Calculated properties

formula, case, functional, remark, result
rhombohedral BaO₃Ti, Cu_Ti, HSE06, less sure for a partly filled d or f shell; the host's gap is unsure; this method missed its lab check, transition level above valence band (-1/-2) 1.01 eV; transition level below conduction band (-1/-2) 3.28 eV; transition level above valence band (-2/-3) 3.11 eV; transition level below conduction band (-2/-3) 1.18 eV
B3 AlP, Sb_Al, r²SCAN with HSE06 band edges, -, transition level above valence band (+2/+1) 1.21 eV; transition level below conduction band (+2/+1) 1.07 eV; transition level above valence band (+1/0) 1.73 eV; transition level below conduction band (+1/0) 0.55 eV